Relaxed structures from a DFT study of these cases:
- a 2-atom Fe cluster on Si(111), with one CH3 on each top Si atom
- a single Fe adatom on Si(111), with one CH3 on each top Si atom
- a 3-atom Fe cluster on Si(111), with one CH3 on each top Si atom
- a 4-atom Fe cluster on Si(111), with one CH3 on each top Si atom
- a 5-atom Fe cluster on Si(111), with one CH3 on each top Si atom
- a 6-atom Fe cluster on Si(111), with one CH3 on each top Si atom

They can include metastable forms and reference structures, such as a clean host or a free molecule. Learned potentials proposed many of the starting structures, and made any amorphous part.

A slab (C9Fe5H36Si54, net moment 5 μB), relaxed in r2SCAN+rVV10 with the first 27 atoms held:
104
Lattice="11.531 0 0 -5.7655 9.9861 0 0 0 29.4" pbc="T T F"
H 1.919 1.111 2
H 5.762 1.111 2
H 9.606 1.111 2
H -0.003 4.44 2
H 3.841 4.44 2
H 7.684 4.44 2
H -1.925 7.769 2
H 1.919 7.769 2
H 5.762 7.769 2
Si 1.919 1.111 3.496
Si 5.762 1.111 3.496
Si 9.606 1.111 3.496
Si -0.003 4.44 3.496
Si 3.841 4.44 3.496
Si 7.684 4.44 3.496
Si -1.925 7.769 3.496
Si 1.919 7.769 3.496
Si 5.762 7.769 3.496
Si 3.841 0.002 4.28
Si 7.684 0.002 4.28
Si 11.528 0.002 4.28
Si 1.919 3.33 4.28
Si 5.762 3.33 4.28
Si 9.606 3.33 4.28
Si -0.003 6.659 4.28
Si 3.841 6.659 4.28
Si 7.684 6.659 4.28
Si 0.073 0.009 6.601
Si 3.765 0.099 6.601
Si 7.61 0.099 6.601
Si -1.867 3.313 6.643
Si 1.958 3.358 6.61
Si 5.756 3.374 6.649
Si 7.605 6.646 6.636
Si -0.155 6.757 6.608
Si 3.824 6.696 6.681
Si 3.809 9.011 7.275
Si 0.085 2.207 7.446
Si -1.995 5.526 7.439
Si 1.728 5.604 7.448
Si -0.102 8.982 7.381
Si 7.711 2.281 7.471
Si -3.76 8.829 7.471
Si 3.938 2.215 7.562
Fe 3.688 4.525 7.705
Si 5.797 5.53 7.808
Fe 5.676 7.845 7.776
Fe 1.957 7.85 8.097
Fe 0.492 6.26 9.359
Fe 4.287 6.316 9.561
Si 4.114 8.614 9.567
Si 2.414 4.96 9.689
Si 0.169 8.705 9.662
Si 0.22 2.021 9.782
Si 7.954 1.95 9.804
Si -1.667 5.351 9.762
Si -3.653 8.681 9.815
Si 4.135 2.02 9.918
Si 6.349 5.188 10.045
Si 2.279 7.285 10.43
Si 9.874 0.782 10.522
Si 6.053 0.843 10.643
Si 2.149 0.924 10.603
Si 0.389 4.212 10.623
Si -1.687 7.568 10.552
Si 6.054 7.435 10.688
Si 8.197 4.062 10.807
Si 4.359 4.202 10.859
C 2.177 7.624 12.296
C 9.861 0.833 12.427
C 6.06 0.855 12.547
C 2.103 0.958 12.51
C 0.33 4.285 12.519
C -1.653 7.582 12.454
C 6.011 7.648 12.584
H 1.145 7.723 12.636
H 2.728 8.521 12.578
C 8.21 4.104 12.703
H 10.437 0.006 12.844
H 8.848 0.777 12.829
H 10.313 1.764 12.776
C 4.212 4.208 12.753
H -0.997 6.8 12.84
H 2.632 6.775 12.815
H -2.657 7.408 12.846
H -1.303 8.54 12.84
H 2.717 0.153 12.92
H 5.046 0.748 12.939
H 1.09 0.837 12.897
H 6.463 1.799 12.917
H 2.498 1.904 12.884
H -0.697 4.32 12.885
H 0.845 5.177 12.88
H 6.49 8.572 12.91
H 6.668 0.046 12.954
H 0.811 3.407 12.953
H 6.543 6.813 13.049
H 4.985 7.636 12.954
H 8.842 3.334 13.143
H 7.19 3.954 13.064
H 3.165 4.19 13.063
H 8.549 5.079 13.059
H 4.708 3.34 13.194
H 4.67 5.112 13.16

A slab (C9Fe5H36Si54, net moment 2.3 μB), relaxed in PBEsol with the first 27 atoms held:
104
Lattice="11.531 0 0 -5.7655 9.9861 0 0 0 29.4" pbc="T T F"
H 1.919 1.111 2
H 5.762 1.111 2
H 9.606 1.111 2
H -0.003 4.44 2
H 3.841 4.44 2
H 7.684 4.44 2
H -1.925 7.769 2
H 1.919 7.769 2
H 5.762 7.769 2
Si 1.919 1.111 3.496
Si 5.762 1.111 3.496
Si 9.606 1.111 3.496
Si -0.003 4.44 3.496
Si 3.841 4.44 3.496
Si 7.684 4.44 3.496
Si -1.925 7.769 3.496
Si 1.919 7.769 3.496
Si 5.762 7.769 3.496
Si 3.841 0.002 4.28
Si 7.684 0.002 4.28
Si 11.528 0.002 4.28
Si 1.919 3.33 4.28
Si 5.762 3.33 4.28
Si 9.606 3.33 4.28
Si -0.003 6.659 4.28
Si 3.841 6.659 4.28
Si 7.684 6.659 4.28
Si 0.108 0.015 6.59
Si 3.718 0.122 6.584
Si 7.59 0.068 6.596
Si -1.86 3.296 6.629
Si 1.935 3.432 6.588
Si 5.742 3.386 6.636
Si 7.604 6.643 6.635
Si -0.145 6.806 6.63
Si 3.844 6.649 6.713
Si 3.847 9.008 7.132
Si -0.136 9.006 7.326
Si 0.1 2.216 7.423
Si 7.704 2.272 7.435
Si -1.973 5.506 7.422
Si 1.751 5.647 7.445
Si 3.892 2.247 7.479
Si -3.76 8.815 7.467
Fe 3.697 4.503 7.734
Si 5.785 5.534 7.8
Fe 5.658 7.862 7.793
Fe 2.047 7.927 8.013
Fe 0.416 6.189 9.231
Si 4.088 8.62 9.45
Fe 4.197 6.359 9.459
Si 2.371 4.909 9.593
Si 0.211 8.669 9.557
Si -1.706 5.348 9.729
Si 7.914 1.934 9.753
Si 0.175 2.031 9.752
Si 4.081 2.123 9.839
Si -3.645 8.706 9.795
Si 6.346 5.252 10.036
Si 2.168 7.247 10.274
Si 5.985 0.839 10.531
Si 9.835 0.77 10.464
Si 0.353 4.239 10.544
Si -1.665 7.534 10.493
Si 2.126 0.971 10.553
Si 6.008 7.476 10.62
Si 8.19 4.036 10.756
Si 4.35 4.302 10.805
C 2.111 7.655 12.127
C 9.804 0.809 12.369
C 5.967 0.866 12.436
C 0.315 4.319 12.442
C -1.612 7.574 12.396
H 2.705 8.553 12.362
C 2.092 0.995 12.461
C 5.926 7.714 12.514
H 1.083 7.799 12.491
H 10.231 1.763 12.718
C 8.191 4.089 12.651
C 4.142 4.309 12.692
H 2.565 6.804 12.665
H 4.948 0.713 12.824
H 8.779 0.727 12.764
H 1.072 0.847 12.848
H 6.327 1.841 12.802
H 2.467 1.958 12.842
H -0.72 4.337 12.818
H 0.822 5.23 12.798
H -0.952 6.787 12.792
H -2.629 7.402 12.787
H -1.262 8.546 12.775
H 6.368 8.672 12.826
H 4.641 9.98 12.797
H 6.618 0.083 12.855
H 2.731 0.195 12.869
H 0.82 3.442 12.877
H 4.888 7.666 12.877
H 7.167 3.908 13.015
H 3.079 4.243 12.973
H 8.508 5.083 13.003
H 6.497 6.905 12.999
H 8.85 3.329 13.095
H 4.671 3.455 13.146
H 4.555 5.24 13.111

A slab (C9Fe5H36Si54, net moment 3.5 μB), relaxed in rev-vdW-DF2 with the first 27 atoms held:
104
Lattice="11.531 0 0 -5.7655 9.9861 0 0 0 29.4" pbc="T T F"
H 1.919 1.111 2
H 5.762 1.111 2
H 9.606 1.111 2
H -0.003 4.44 2
H 3.841 4.44 2
H 7.684 4.44 2
H -1.925 7.769 2
H 1.919 7.769 2
H 5.762 7.769 2
Si 1.919 1.111 3.496
Si 5.762 1.111 3.496
Si 9.606 1.111 3.496
Si -0.003 4.44 3.496
Si 3.841 4.44 3.496
Si 7.684 4.44 3.496
Si -1.925 7.769 3.496
Si 1.919 7.769 3.496
Si 5.762 7.769 3.496
Si 3.841 0.002 4.28
Si 7.684 0.002 4.28
Si 11.528 0.002 4.28
Si 1.919 3.33 4.28
Si 5.762 3.33 4.28
Si 9.606 3.33 4.28
Si -0.003 6.659 4.28
Si 3.841 6.659 4.28
Si 7.684 6.659 4.28
Si 0.095 0.014 6.601
Si 3.741 0.112 6.604
Si 7.59 0.072 6.611
Si -1.858 3.294 6.645
Si 1.943 3.414 6.601
Si 7.613 6.647 6.647
Si -0.15 6.771 6.633
Si 5.759 3.385 6.65
Si 3.848 6.653 6.703
Si 3.843 9.002 7.197
Si -0.132 8.979 7.369
Si 0.104 2.211 7.454
Si 3.905 2.244 7.51
Si 7.712 2.266 7.47
Si -1.983 5.502 7.458
Si 1.743 5.627 7.481
Si -3.751 8.813 7.504
Fe 3.713 4.514 7.777
Si 5.8 5.527 7.84
Fe 5.676 7.848 7.822
Fe 2.021 7.934 8.074
Fe 0.448 6.199 9.308
Fe 4.225 6.372 9.539
Si 4.135 8.635 9.523
Si 0.205 8.69 9.627
Si 2.398 4.932 9.654
Si 7.937 1.945 9.804
Si 0.198 2.037 9.796
Si -1.679 5.361 9.779
Si -3.635 8.707 9.85
Si 4.098 2.124 9.889
Si 6.368 5.247 10.085
Si 2.193 7.272 10.363
Si 9.861 0.784 10.527
Si 6.006 0.86 10.597
Si 2.146 0.97 10.608
Si 0.388 4.237 10.61
Si -1.662 7.545 10.569
Si 6.046 7.468 10.72
Si 8.217 4.048 10.814
Si 4.375 4.292 10.881
C 2.15 7.655 12.232
C 9.847 0.828 12.443
C 5.997 0.883 12.511
C 2.12 0.991 12.527
C 0.346 4.309 12.518
C -1.614 7.572 12.481
H 2.752 8.54 12.479
C 5.984 7.67 12.629
H 1.128 7.805 12.605
C 8.201 4.103 12.719
H 8.829 0.754 12.849
H 10.286 1.774 12.791
C 4.179 4.291 12.78
H 2.595 6.794 12.756
H 10.443 0.007 12.863
H 6.639 0.092 12.924
H 2.75 0.184 12.928
H 4.981 0.74 12.905
H 1.103 0.852 12.92
H 6.369 1.849 12.88
H 2.507 1.946 12.911
H -0.685 4.348 12.894
H 0.868 5.207 12.878
H -0.943 6.795 12.873
H -2.624 7.383 12.874
H -1.278 8.544 12.868
H 0.831 3.425 12.955
H 4.949 7.637 12.999
H 6.446 8.61 12.959
H 7.174 3.93 13.074
H 3.119 4.247 13.071
H 8.519 5.094 13.074
H 6.538 6.84 13.095
H 8.85 3.342 13.174
H 4.691 3.425 13.227
H 4.613 5.209 13.202

A slab (C9Fe5H36Si54, net moment 7.5 μB), relaxed in PBEsol with the first 27 atoms held:
104
Lattice="11.531 0 0 -5.7655 9.9861 0 0 0 29.4" pbc="T T F"
H 1.919 1.111 2
H 5.762 1.111 2
H 9.606 1.111 2
H -0.003 4.44 2
H 3.841 4.44 2
H 7.684 4.44 2
H -1.925 7.769 2
H 1.919 7.769 2
H 5.762 7.769 2
Si 1.919 1.111 3.496
Si 5.762 1.111 3.496
Si 9.606 1.111 3.496
Si -0.003 4.44 3.496
Si 3.841 4.44 3.496
Si 7.684 4.44 3.496
Si -1.925 7.769 3.496
Si 1.919 7.769 3.496
Si 5.762 7.769 3.496
Si 3.841 0.002 4.28
Si 7.684 0.002 4.28
Si 11.528 0.002 4.28
Si 1.919 3.33 4.28
Si 5.762 3.33 4.28
Si 9.606 3.33 4.28
Si -0.003 6.659 4.28
Si 3.841 6.659 4.28
Si 7.684 6.659 4.28
Si 0.016 0.011 6.603
Si 7.65 0.008 6.612
Si 5.794 3.301 6.635
Si 9.588 3.335 6.626
Si 3.839 6.588 6.616
Si -3.844 6.663 6.628
Si -0.01 6.67 6.635
Si -1.912 9.98 6.629
Si 1.924 3.332 6.654
Si 3.841 8.844 7.197
Si -0.025 2.22 7.4
Si 3.861 2.208 7.423
Si 5.783 5.523 7.399
Si -1.928 5.556 7.417
Si -3.844 8.888 7.413
Si 7.713 2.201 7.481
Si 1.897 5.559 7.453
Si -0.009 8.873 7.476
Si 3.649 9.235 9.439
Si 5.803 5.463 9.734
Si -0.104 2.197 9.756
Si 3.912 2.16 9.775
Si -1.948 5.554 9.764
Si 1.922 5.56 9.814
Si -3.785 8.913 9.771
Si 7.835 2.04 9.86
Si 0.084 8.9 9.852
Fe 5.674 9.975 10.175
Si -0.04 4.416 10.517
Si 3.858 4.411 10.538
Si 1.936 1.181 10.63
Si 7.728 4.321 10.566
Si 5.815 7.658 10.603
Si -1.889 7.782 10.606
Fe 1.946 9.881 10.699
Si 5.797 1.155 10.858
Si 2.021 7.631 11.048
Si 9.694 0.92 11.335
Fe 4.012 8.614 11.586
H 0.097 6.852 12.33
C -0.298 4.25 12.384
C 3.886 4.569 12.434
C 1.936 1.257 12.535
H -1.062 3.474 12.476
C 7.647 4.466 12.464
C 5.733 7.647 12.499
C -2.222 7.84 12.483
C 5.407 1.363 12.725
H 7.195 5.427 12.749
H 3.743 5.641 12.68
C 1.136 6.848 12.689
H -3.047 7.149 12.715
H -2.551 8.856 12.752
Fe 8.094 0.034 12.949
H 1.078 0.684 12.921
H 1.847 2.296 12.888
H 7.029 3.659 12.889
H 0.592 3.911 12.936
H 3.076 3.994 12.912
H 4.846 4.244 12.863
H 8.647 4.424 12.918
H -0.69 5.158 12.859
H 1.427 5.806 12.888
H 5.72 6.637 12.936
H 2.857 0.837 12.964
H 4.634 2.113 12.957
H 4.711 8.094 13.039
H 6.507 8.265 12.974
H 5.09 0.386 13.127
H -1.371 7.584 13.128
C 9.728 1.619 13.189
H 6.328 1.659 13.27
Fe 2.678 7.969 13.337
H 9.138 2.523 13.409
H -0.752 1.808 13.47
H 0.991 7.443 13.671
H 9.456 0.82 13.956

A slab (C9Fe5H36Si54, net moment 8 μB), relaxed in rev-vdW-DF2 with the first 27 atoms held:
104
Lattice="11.531 0 0 -5.7655 9.9861 0 0 0 29.4" pbc="T T F"
H 1.919 1.111 2
H 5.762 1.111 2
H 9.606 1.111 2
H -0.003 4.44 2
H 3.841 4.44 2
H 7.684 4.44 2
H -1.925 7.769 2
H 1.919 7.769 2
H 5.762 7.769 2
Si 1.919 1.111 3.496
Si 5.762 1.111 3.496
Si 9.606 1.111 3.496
Si -0.003 4.44 3.496
Si 3.841 4.44 3.496
Si 7.684 4.44 3.496
Si -1.925 7.769 3.496
Si 1.919 7.769 3.496
Si 5.762 7.769 3.496
Si 3.841 0.002 4.28
Si 7.684 0.002 4.28
Si 11.528 0.002 4.28
Si 1.919 3.33 4.28
Si 5.762 3.33 4.28
Si 9.606 3.33 4.28
Si -0.003 6.659 4.28
Si 3.841 6.659 4.28
Si 7.684 6.659 4.28
Si 0.013 -0.001 6.61
Si 7.653 0.011 6.624
Si 5.792 3.307 6.642
Si 9.593 3.324 6.642
Si 3.84 6.608 6.632
Si -3.84 6.653 6.639
Si -0.01 6.676 6.646
Si -1.918 9.977 6.643
Si 1.928 3.339 6.658
Si 3.838 8.856 7.27
Si -0.007 2.207 7.403
Si 3.86 2.209 7.434
Si -1.92 5.548 7.437
Si 5.778 5.527 7.424
Si -3.85 8.875 7.437
Si 7.701 2.204 7.506
Si 1.9 5.568 7.466
Si -0.009 8.881 7.496
Si 3.638 9.261 9.529
Si -0.063 2.183 9.759
Si 3.919 2.184 9.793
Si -1.939 5.544 9.794
Si 5.805 5.466 9.77
Si 1.912 5.569 9.833
Si -3.808 8.903 9.806
Si 7.775 2.034 9.901
Si 0.059 8.92 9.886
Fe 11.385 0.005 10.337
Si -0.031 4.387 10.536
Si 1.97 1.165 10.646
Si 7.737 4.32 10.603
Si 3.846 4.425 10.572
Si -1.897 7.772 10.636
Si 5.797 7.644 10.683
Fe 1.928 9.894 10.785
Si 5.753 1.163 10.932
Si 1.934 7.617 11.121
Si 9.655 0.837 11.581
Fe 3.958 8.536 11.699
C -0.198 4.082 12.406
H -0.02 6.711 12.355
H -0.847 3.212 12.472
C 7.732 4.536 12.501
C 3.843 4.564 12.479
C -2.089 7.836 12.55
C 1.978 1.097 12.562
C 5.747 7.56 12.591
H 3.698 5.628 12.739
C 1.01 6.796 12.714
C 5.356 1.478 12.794
H 7.645 5.601 12.753
H -3.084 8.22 12.806
H 2.828 0.505 12.925
H 1.053 0.611 12.91
H 0.755 3.816 12.883
H 3.022 3.988 12.93
H 4.787 4.23 12.929
H 8.669 4.17 12.937
H 1.372 5.787 12.946
H 2.033 2.095 13.019
H 4.47 2.092 12.996
H 6.897 4 12.975
H -0.666 4.892 12.976
H 5.791 6.534 12.978
H -1.986 6.85 13.023
H -1.34 8.509 12.993
H 4.727 7.931 13.125
H 6.492 8.19 13.092
Fe 2.159 9.946 13.087
H 5.221 0.509 13.301
H 6.227 1.977 13.253
C 9.771 1.537 13.432
Fe 2.612 7.888 13.462
H -0.706 1.65 13.733
H 9.238 2.469 13.657
H 0.83 7.397 13.669
H 9.399 0.75 14.148

A slab (C9Fe6H36Si54, net moment 20 μB), relaxed in r2SCAN+rVV10 with the first 27 atoms held:
105
Lattice="11.531 0 0 -5.7655 9.9861 0 0 0 29.4" pbc="T T F"
H 1.919 1.111 2
H 5.762 1.111 2
H 9.606 1.111 2
H -0.003 4.44 2
H 3.841 4.44 2
H 7.684 4.44 2
H -1.925 7.769 2
H 1.919 7.769 2
H 5.762 7.769 2
Si 1.919 1.111 3.496
Si 5.762 1.111 3.496
Si 9.606 1.111 3.496
Si -0.003 4.44 3.496
Si 3.841 4.44 3.496
Si 7.684 4.44 3.496
Si -1.925 7.769 3.496
Si 1.919 7.769 3.496
Si 5.762 7.769 3.496
Si 3.841 0.002 4.28
Si 7.684 0.002 4.28
Si 11.528 0.002 4.28
Si 1.919 3.33 4.28
Si 5.762 3.33 4.28
Si 9.606 3.33 4.28
Si -0.003 6.659 4.28
Si 3.841 6.659 4.28
Si 7.684 6.659 4.28
Si 7.681 0.003 6.634
Si 11.525 0.003 6.634
Si 1.914 3.331 6.633
Si 5.76 3.33 6.633
Si 9.603 3.332 6.634
Si -3.846 6.663 6.631
Si -0.008 6.663 6.632
Si 3.838 6.662 6.633
Si -1.928 9.985 6.632
Si -0.009 2.223 7.427
Si 3.834 2.218 7.416
Si 7.679 2.223 7.428
Si -1.929 5.552 7.426
Si 1.911 5.554 7.419
Si 5.763 5.555 7.415
Si -3.853 8.881 7.429
Si -0.008 8.882 7.429
Si 3.835 8.882 7.428
Si -0.011 2.225 9.781
Si 3.834 2.207 9.767
Si 7.679 2.226 9.782
Si -1.93 5.558 9.78
Si 1.902 5.562 9.771
Si 5.775 5.565 9.764
Si -3.852 8.884 9.785
Si -0.009 8.883 9.784
Si 3.834 8.885 9.782
Si 3.84 4.444 10.495
Si 1.906 1.118 10.583
Si 5.757 1.118 10.581
Si 9.597 1.117 10.582
Si -0.013 4.444 10.577
Si 7.68 4.445 10.579
Si -1.933 7.776 10.582
Si 1.912 7.777 10.583
Si 5.752 7.777 10.582
C 3.843 4.438 12.417
C 1.895 1.108 12.487
C 5.739 1.127 12.487
C 9.59 1.115 12.487
C -0.019 4.445 12.482
C 7.678 4.447 12.485
C -1.94 7.773 12.487
C 1.895 7.78 12.488
C 5.739 7.757 12.486
H 4.472 3.615 12.775
H 2.801 4.303 12.753
H 4.239 5.4 12.769
H 2.515 0.299 12.879
H 6.338 0.307 12.887
H 10.182 0.287 12.88
H 0.882 0.965 12.868
H 4.724 1.017 12.874
H 8.574 1.013 12.874
H 2.27 2.045 12.906
H 10.008 2.043 12.881
H 6.148 2.058 12.882
H 0.584 3.627 12.883
H 8.293 3.633 12.874
H -1.033 4.334 12.87
H 6.672 4.324 12.89
H 0.391 5.377 12.879
H 8.079 5.384 12.875
H 6.352 6.944 12.879
H -1.325 6.961 12.88
H 2.493 6.967 12.906
H -2.952 7.647 12.875
H 4.727 7.629 12.877
H 0.88 7.666 12.872
H -1.546 8.712 12.88
H 2.296 8.717 12.879
H 6.131 8.693 12.89
Fe 3.553 4.512 14.785
Fe 1.346 4.487 16.032
Fe 2.955 6.076 16.363
Fe 3.16 3.249 16.666
Fe 4.777 4.838 16.979
Fe 2.574 4.811 18.258

A slab (C9Fe6H36Si54, net moment 20 μB), relaxed in r2SCAN+rVV10 with the first 27 atoms held:
105
Lattice="11.531 0 0 -5.7655 9.9861 0 0 0 29.4" pbc="T T F"
H 1.919 1.111 2
H 5.762 1.111 2
H 9.606 1.111 2
H -0.003 4.44 2
H 3.841 4.44 2
H 7.684 4.44 2
H -1.925 7.769 2
H 1.919 7.769 2
H 5.762 7.769 2
Si 1.919 1.111 3.496
Si 5.762 1.111 3.496
Si 9.606 1.111 3.496
Si -0.003 4.44 3.496
Si 3.841 4.44 3.496
Si 7.684 4.44 3.496
Si -1.925 7.769 3.496
Si 1.919 7.769 3.496
Si 5.762 7.769 3.496
Si 3.841 0.002 4.28
Si 7.684 0.002 4.28
Si 11.528 0.002 4.28
Si 1.919 3.33 4.28
Si 5.762 3.33 4.28
Si 9.606 3.33 4.28
Si -0.003 6.659 4.28
Si 3.841 6.659 4.28
Si 7.684 6.659 4.28
Si -0.001 0.006 6.631
Si 3.835 0.006 6.632
Si 7.682 0.005 6.633
Si 1.915 3.327 6.632
Si 5.759 3.332 6.635
Si 9.603 3.332 6.635
Si -0.008 6.66 6.633
Si 3.839 6.659 6.633
Si 7.681 6.661 6.635
Si -0.01 2.224 7.429
Si 3.836 2.225 7.43
Si 7.679 2.224 7.428
Si 1.913 5.547 7.415
Si -1.931 5.552 7.427
Si 5.758 5.552 7.428
Si -3.851 8.881 7.428
Si -0.011 8.884 7.416
Si 3.841 8.883 7.414
Si -0.008 2.225 9.785
Si 3.835 2.226 9.785
Si 7.678 2.227 9.782
Si 1.912 5.535 9.765
Si -1.932 5.554 9.782
Si 5.757 5.555 9.782
Si -3.851 8.885 9.783
Si -0.022 8.893 9.767
Si 3.852 8.893 9.764
Si 1.914 7.774 10.488
Si 1.911 1.118 10.583
Si 5.756 1.12 10.583
Si 9.596 1.119 10.582
Si -0.015 4.446 10.582
Si 3.835 4.447 10.582
Si 7.676 4.446 10.582
Si -1.933 7.772 10.581
Si 5.757 7.773 10.581
C 1.914 7.773 12.41
C 1.903 1.115 12.487
C 5.74 1.12 12.488
C 9.583 1.1 12.487
C -0.021 4.438 12.487
C 7.67 4.443 12.486
C 3.816 4.457 12.487
C -1.929 7.774 12.486
C 5.758 7.775 12.486
H 2.545 6.946 12.761
H 0.877 7.646 12.755
H 2.318 8.733 12.756
H 2.519 0.303 12.88
H 6.35 0.314 12.904
H 10.179 0.275 12.881
H 0.891 0.986 12.875
H 4.726 0.994 12.871
H 8.569 0.993 12.878
H 9.994 2.028 12.889
H 2.296 2.053 12.882
H 6.13 2.061 12.879
H 0.598 3.628 12.877
H 4.416 3.637 12.888
H 8.282 3.629 12.878
H -1.033 4.3 12.872
H 2.802 4.346 12.876
H 6.657 4.318 12.875
H 0.361 5.374 12.901
H 4.224 5.389 12.885
H 8.067 5.38 12.88
H -1.325 6.957 12.886
H 6.375 6.963 12.873
H -2.942 7.66 12.878
H 4.754 7.65 12.897
H -1.522 8.708 12.88
H 6.157 8.714 12.875
Fe 1.808 7.782 14.778
Fe -0.116 8.024 16.411
Fe 1.788 9.286 16.518
Fe 1.53 6.453 16.633
Fe 3.436 7.714 16.719
Fe 1.514 7.954 18.385

A slab (C9Fe6H36Si54, net moment 20 μB), relaxed in r2SCAN+rVV10 with the first 27 atoms held:
105
Lattice="11.531 0 0 -5.7655 9.9861 0 0 0 29.4" pbc="T T F"
H 1.919 1.111 2
H 5.762 1.111 2
H 9.606 1.111 2
H -0.003 4.44 2
H 3.841 4.44 2
H 7.684 4.44 2
H -1.925 7.769 2
H 1.919 7.769 2
H 5.762 7.769 2
Si 1.919 1.111 3.496
Si 5.762 1.111 3.496
Si 9.606 1.111 3.496
Si -0.003 4.44 3.496
Si 3.841 4.44 3.496
Si 7.684 4.44 3.496
Si -1.925 7.769 3.496
Si 1.919 7.769 3.496
Si 5.762 7.769 3.496
Si 3.841 0.002 4.28
Si 7.684 0.002 4.28
Si 11.528 0.002 4.28
Si 1.919 3.33 4.28
Si 5.762 3.33 4.28
Si 9.606 3.33 4.28
Si -0.003 6.659 4.28
Si 3.841 6.659 4.28
Si 7.684 6.659 4.28
Si -0.001 0.005 6.631
Si 3.835 0.006 6.632
Si 7.682 0.005 6.633
Si 1.915 3.327 6.632
Si 5.759 3.332 6.635
Si 9.603 3.332 6.635
Si -0.008 6.66 6.633
Si 3.839 6.659 6.633
Si 7.681 6.661 6.635
Si -0.009 2.224 7.429
Si 3.836 2.225 7.43
Si 7.679 2.225 7.428
Si 1.913 5.547 7.415
Si -1.931 5.552 7.428
Si 5.758 5.552 7.428
Si -3.851 8.88 7.429
Si -0.012 8.884 7.415
Si 3.841 8.883 7.415
Si -0.008 2.225 9.785
Si 3.835 2.227 9.785
Si 7.678 2.228 9.782
Si 1.911 5.536 9.765
Si -1.932 5.554 9.782
Si 5.757 5.555 9.783
Si -3.851 8.885 9.784
Si -0.023 8.893 9.765
Si 3.852 8.893 9.765
Si 1.912 7.775 10.487
Si 1.911 1.118 10.583
Si 5.756 1.12 10.583
Si 9.596 1.119 10.582
Si -0.015 4.446 10.583
Si 3.834 4.448 10.583
Si 7.676 4.447 10.582
Si -1.933 7.772 10.581
Si 5.758 7.773 10.582
C 1.912 7.774 12.409
C 1.904 1.114 12.487
C 5.742 1.119 12.487
C 9.584 1.102 12.487
C -0.021 4.436 12.488
C 7.668 4.444 12.486
C 3.814 4.455 12.488
C -1.924 7.773 12.486
C 5.761 7.775 12.486
H 2.545 6.943 12.752
H 0.877 7.648 12.761
H 2.321 8.732 12.756
H 2.517 0.3 12.879
H 6.359 0.318 12.9
H 10.192 0.286 12.883
H 0.892 0.988 12.876
H 4.729 0.984 12.871
H 8.571 0.982 12.877
H 9.98 2.037 12.888
H 2.3 2.051 12.882
H 6.124 2.063 12.878
H 0.58 3.612 12.877
H 4.42 3.639 12.888
H 8.272 3.624 12.88
H -1.035 4.321 12.873
H 2.8 4.335 12.874
H 6.654 4.329 12.874
H 0.383 5.363 12.903
H 4.213 5.389 12.889
H 8.074 5.377 12.88
H -1.315 6.957 12.883
H 6.39 6.97 12.871
H 4.76 7.636 12.901
H -2.934 7.654 12.881
H -1.519 8.707 12.88
H 6.149 8.718 12.875
Fe 1.905 7.722 14.771
Fe 1.781 6.268 16.547
Fe 3.69 7.525 16.561
Fe 0.127 7.845 16.572
Fe 2.036 9.103 16.605
Fe 1.913 7.647 18.393

A slab (C9Fe6H36Si54, net moment 20 μB), relaxed in r2SCAN+rVV10 with the first 27 atoms held:
105
Lattice="11.531 0 0 -5.7655 9.9861 0 0 0 29.4" pbc="T T F"
H 1.919 1.111 2
H 5.762 1.111 2
H 9.606 1.111 2
H -0.003 4.44 2
H 3.841 4.44 2
H 7.684 4.44 2
H -1.925 7.769 2
H 1.919 7.769 2
H 5.762 7.769 2
Si 1.919 1.111 3.496
Si 5.762 1.111 3.496
Si 9.606 1.111 3.496
Si -0.003 4.44 3.496
Si 3.841 4.44 3.496
Si 7.684 4.44 3.496
Si -1.925 7.769 3.496
Si 1.919 7.769 3.496
Si 5.762 7.769 3.496
Si 3.841 0.002 4.28
Si 7.684 0.002 4.28
Si 11.528 0.002 4.28
Si 1.919 3.33 4.28
Si 5.762 3.33 4.28
Si 9.606 3.33 4.28
Si -0.003 6.659 4.28
Si 3.841 6.659 4.28
Si 7.684 6.659 4.28
Si -0.003 0.004 6.629
Si 3.844 0.003 6.628
Si 7.68 0.005 6.627
Si 1.918 3.33 6.63
Si 5.761 3.326 6.627
Si 9.605 3.33 6.63
Si -0.004 6.659 6.63
Si 3.838 6.659 6.629
Si 7.685 6.658 6.629
Si -0.004 2.222 7.415
Si 3.839 2.22 7.416
Si 7.684 2.222 7.416
Si -1.925 5.549 7.415
Si 1.918 5.549 7.415
Si 5.761 5.545 7.404
Si -3.844 8.88 7.405
Si -0.003 8.877 7.416
Si 3.836 8.882 7.402
Si 3.824 8.89 9.748
Si -0.003 2.222 9.766
Si 3.84 2.22 9.767
Si 7.683 2.222 9.768
Si -1.924 5.549 9.766
Si 1.918 5.549 9.766
Si 5.761 5.533 9.751
Si -3.834 8.886 9.753
Si -0.003 8.88 9.767
Si 5.757 7.769 10.471
Si 1.917 1.114 10.56
Si 5.762 1.111 10.56
Si 9.607 1.116 10.559
Si -0.004 4.44 10.559
Si 3.837 4.439 10.559
Si 7.686 4.441 10.559
Si -1.923 7.766 10.558
Si 1.917 7.767 10.557
C 5.75 7.769 12.394
C 1.911 1.103 12.465
C 5.758 1.108 12.465
C 9.598 1.119 12.464
C -0.007 4.44 12.464
C 3.838 4.43 12.465
C 7.672 4.446 12.464
C -1.913 7.768 12.463
C 1.934 7.769 12.463
H 6.381 6.934 12.737
H 6.154 8.734 12.739
H 4.722 7.638 12.753
H 2.497 0.273 12.865
H 6.37 0.295 12.857
H 10.21 0.314 12.878
H 0.896 1.005 12.858
H 4.745 0.982 12.853
H 8.585 0.997 12.851
H 2.331 2.028 12.863
H 6.153 2.046 12.86
H 9.992 2.06 12.851
H 0.593 3.616 12.857
H 4.437 3.604 12.852
H 8.271 3.623 12.861
H -1.02 4.332 12.854
H 2.823 4.316 12.852
H 6.657 4.335 12.852
H 0.405 5.371 12.858
H 4.247 5.354 12.878
H 8.078 5.375 12.871
H 2.531 6.944 12.855
H -1.293 6.958 12.851
H -2.916 7.637 12.877
H 0.923 7.663 12.862
H -1.519 8.708 12.854
H 2.349 8.7 12.855
Fe 6.027 7.797 14.733
Fe -3.599 7.83 16.02
Fe 6.614 6.018 16.447
Fe -4.977 9.597 16.444
Fe 5.236 7.785 16.887
Fe -4.399 7.819 18.189
